DFT results

- Rh3CuGa4 (I4/mmm), (100) surface, 8.0 Å film: PBEsol electronic density of states near the Fermi level (within about 0.2 eV) 0.399 states/eV per atom